| crystal | case | functional | remark | result |
|---|---|---|---|---|
| neutral Al atom interacting with a neutral Au atom in vacuum | most stable electronic state found, E = 0 for the dissociated atoms | scalar-relativistic ωB97M-V | not checked against measurements | pair interaction energy at an interatomic distance of 0.6 Å 833.9 eV; pair interaction energy at an interatomic distance of 0.7 Å 494.7 eV; pair interaction energy at an interatomic distance of 0.8 Å 306.9 eV; pair interaction energy at an interatomic distance of 0.9 Å 194.8 eV; pair interaction energy at an interatomic distance of 1 Å 123.4 eV; pair interaction energy at an interatomic distance of 1.1 Å 77.90 eV |
| p(2×2)-O/Ir(111) (0.25 ML, fcc hollow) | Cl atom (bonded to Ir of the surface) of reacted Si2Cl6 (split into Cl2Si (on Ir and O), Cl3OSi (with O from the slab, on Ir) and Cl (on Ir)), θ = 0.98 nm⁻² | PBEsol ΔSCF on r2SCAN+rVV10 geometries | its lab check passed, but had no case like this; other products may be lower | Cl 2p3/2 core-electron binding energy (CEBE) from E_F on a scale anchored to one measured line 197.13 eV |